Computed values

compound	functional	result
Mo(110) surface reaction C2(ad) → 2 C(ad)	harmonic transition-state theory on RPBE//rev-vdW-DF2	log10 of the forward rate constant in s⁻¹ (200 °C) -4.7; log10 of the forward rate constant in s⁻¹ (300 °C) -1.5; log10 of the forward rate constant in s⁻¹ (400 °C) 0.7; log10 of the backward rate constant in s⁻¹ (300 °C, per site at unit coverages) 1.0
the reaction cyclo[C(C(CH2)(CH3))CH(O)CHC(CH2)CHCH]* + O* → cyclo[C(C(CH2)2)CH(O)CHC(CH2)CHCH]* + OH* on Ru(0001)	harmonic transition-state theory on RPBE//rev-vdW-DF2	log10 of the forward rate constant in s⁻¹ (200 °C, per site at unit coverages) 1.8; log10 of the forward rate constant in s⁻¹ (300 °C, per site at unit coverages) 3.7; log10 of the forward rate constant in s⁻¹ (400 °C, per site at unit coverages) 5.1; log10 of the backward rate constant in s⁻¹ (300 °C, per site at unit coverages) 4.5